Q: What does rev-vdW-DF2 give for an ordered monolayer of the phosphonic acid C6H6F9O3P (R-PO(OH)2 → RPO3H* + H*, R = 1H,1H,2H,2H-perfluorohexyl, H* on a surface anion) on bare wurtzite ZnO(10-10) (surface density 1.99 molecules per nm², 1 in each cell) (remark: this kind of calculation missed its lab check; such changes were mostly too negative)?
A: The change in work function on coating (the step in the vacuum level, with no band bending) is -0.18 eV.

Task: estimate the rev-vdW-DF2 result for the band of the symmetric C-H stretch of CH3 bonded to Al (one mode per cell) at the reacting site after the step O-H* + O-AlMe2* → (O)2AlMe* + CH4 (earlier: AlMe3 monomer binds at O-H and loses Me as CH4) on amorphous InGaZnO4 slab bearing 6.9 OH per square nanometer of surface (computational cell 1.2 nm² in area) (remark: one small patch, and a learned potential made the glass; the product may have lower forms).
Answer: mean length of the stretching bonds 1.103 Å